With ωB97M-V/SMD//B3LYP-D4, we obtain for transition state 2 along the aqueous H3PO4 + H3O⁺ pathway cleaving Si-N in SiH(OH)2-NHSiH3, a cluster representing silicon nitride (3 further explicit waters, etchant at 1 mol/L, its parts already together, associative path; at this point: Si-N breaks) a Si-N Wiberg bond order (bond to the leaving group) of 0.19, an intrinsic atomic orbital charge on the central Si of 1.66 e and an intrinsic atomic orbital charge on the leaving N of -0.99 e. With r2SCAN molecular dynamics, we obtain for the recoil ejection of Hf from the surface of (-111) facet of monoclinic HfO2, bare before replacement of O by 2 Cl at 3.1 nm⁻² (kick along the outward normal to the Hf atom, which has 5 Hf-O and 1 Hf-Cl bonds to the surface and lies 2.63 Å below the highest atom, 1.31 nm² cell at 0 K, one trajectory after a recoil of 22.56 eV, the departing fragment being the kicked atoms with any ligands that hung on them, less any that have broken away) (remark: may be off, as the trajectory didn't conserve energy well) a magnetic moment within the departing fragment's atomic spheres (at 456.04 fs) of 0.00 μB.